Calculated properties

1. monoclinic ZrO2 [P21/c], interstitial O, net spin 1 μB at charge -1 and 0 μB at charge -2: HISS (remark: one charge is never the lowest (negative U); the host also self-traps holes; such values missed their lab check) full width at half maximum of the emission band at 0 K for hole capture at charge -2 0.58 eV